Computed values

crystal & space group & system & method & result \\
\hline
Zr3Ir2PdAl3 & P-62m & on the lattice of Zr3Co2PdAl3 & DFT-PBEsol & density of states N(E) averaged over approximately E_F ± 0.2 eV 0.398 states/eV per atom \\
Pb2MoO4 & I4/mmm & - & rev-vdW-DF2 & density of states N(E) averaged over approximately E_F ± 0.2 eV 0.393 states/eV per atom \\
Sc4AuAg2Cd & R-3m, No. 166 & +3% uniaxial strain along [0001] & DFT (LDA) & density of states N(E) averaged over approximately E_F ± 0.2 eV 0.971 states/eV per atom \\
La3Cu2Cd4 & C2/m, No. 12 & - & vdW-DF3-opt2 & density of states N(E) averaged over approximately E_F ± 0.2 eV 0.799 states/eV per atom \\
ClI & P21/c & - & optB88-vdW & density of states N(E) averaged over approximately E_F ± 0.2 eV 0.538 states/eV per atom \\
Ta2Mo5 & R-3m, No. 166 & +2% biaxial strain in the (10-10) plane & mBEEF & density of states N(E) averaged over approximately E_F ± 0.2 eV 0.468 states/eV per atom \\
NbW2Mo4 & C2/m, No. 12 & - & DFT (LDA) & density of states N(E) averaged over approximately E_F ± 0.2 eV 0.499 states/eV per atom \\
La2MnCo3P4 & P-4m2, No. 115 & on the lattice of La2MnIr3P4 & HISS & density of states N(E) averaged over approximately E_F ± 0.2 eV 0.199 states/eV per atom; spin polarisation near the Fermi level -18.54 %; largest local magnetic moment (spin contribution) 4.388 Bohr magnetons \\